{"compound": "non-crystalline Ga-Zn oxide of metal composition Ga:Zn = 1:5", "system": "O atom (bonded to 1 Ga and 2 Zn; 3.36 Å from the defect) at an O vacancy with one H 2.4 Å away (charge -1; as H on metal; the missing O was bonded to 4 Zn; the metals nearest to the vacant site are Zn at 1.6 Å, Zn at 1.6 Å, Zn at 1.8 Å, Zn at 2.3 Å and Zn at 3.2 Å)", "method": "r²SCAN", "remark": "not checked against measurements; a learned potential made the glass; the structure isn't a minimum in HSE06; it may ionize in a larger cell; metals trap two of the electrons, and in HSE06 such forms are almost never as stable as charge +1; without the cell's charged background, about 0.2 eV higher per unit of positive charge; with the core hole its sign may differ", "initial-state O 1s binding energy relative to the average for oxygen in the defect-free film [eV]": -0.35, "initial-state O 1s core-level binding energy shift relative to the same atom in the defect-free structure [eV]": 0.01}
{"compound": "amorphous Ga-Zn oxide (Ga:Zn = 1:2)", "system": "O atom (bonded to 4 Zn; 3.06 Å from the defect) at interstitial H (charge +1; as a hydroxyl; nearest metals Ga at 2.4 Å, Zn at 2.5 Å, Zn at 2.5 Å, Zn at 2.7 Å and Zn at 2.7 Å)", "method": "r²SCAN", "remark": "not checked against measurements; a learned potential made the glass; includes a lasting rearrangement of the glass; without the cell's charged background, about 0.2 eV higher per unit of positive charge; with the core hole its sign may differ", "initial-state O 1s binding energy relative to the average for oxygen in the defect-free film [eV]": -0.28, "initial-state O 1s core-level binding energy shift relative to the same atom in the defect-free structure [eV]": -0.14}